DFT results

| Compound | Space group | System | Theory | Remark | Result |
|---|---|---|---|---|---|
| orthorhombic Ti2Pt3Ni3 | Pmmm | +1% uniaxial strain along [010], other dimensions held | r2SCAN meta-GGA | - | energy difference ΔE with respect to the unstrained lattice 1.277 meV/atom; σ (uniaxial, tension positive) 3.545 GPa |
| rhombohedral Zn4Be3S6Se | R3m | on the lattice of Cd4Be3S6Se | DFT (PBEsol) | - | calculated lowest direct bandgap 1.939 eV |
| fluorite-type PtAl2 | Fm-3m | - | LDA (VWN) | - | DOS near EF (about ±0.2 eV) 0.396 states/eV per atom; Fermi velocity averaged over the Fermi surface 9.887 10⁵ m/s |
| orthorhombic Ba2ZnBi2 | Cmc21 | - | PET-OMat-S (machine-learned potential) | - | ΔHf -0.69 eV per atom |
| tetragonal In3GaSb4 | I-42m | - | TM | doubtful: it includes the strain energy of another functional's geometry | ΔHf -0.03 eV per atom |
| monoclinic MgCuAgI4 | C2 | - | DFT (PBEsol) | - | atomic volume 33.6 Å^3/atom |
| trigonal SiSn | P-3m1 | +2% uniaxial strain along [11-20] | DFT (PBEsol) | doubtful: the gap is so narrow that the bands may be crossed or inverted | calculated lowest direct bandgap 0.055 eV |
| orthorhombic SO2 | Aea2 | - | HSE06+D3(BJ) | - | calculated lowest direct bandgap 4.933 eV |
| monoclinic Ni2Ge3 | C2/c | - | r2SCAN meta-GGA | - | ΔHf -0.10 eV per atom |
| trigonal Sc6Sn2C | P-3m1 | - | BEEF-vdW | - | atomic volume 20.8 Å^3/atom |
| tetragonal RbNa2TcO4 | I-4 | - | DFT (PBEsol) | - | atomic volume 16.8 Å^3/atom |
| tetragonal Li4Sr4Bi3Sb | I4mm | +1.5% uniaxial strain along [100], other dimensions held | evGW0@r²SCAN | - | calculated lowest direct bandgap 1.417 eV |